{"compound": "MoOF₃(a) → MoOF₂(a) + F(a) on the Mo(321) facet", "method": "RPBE//rev-vdW-DF2", "remark": "the top lies below the separated reactants or products", "forward activation barrier from the adsorbed reactant [eV]": -0.08}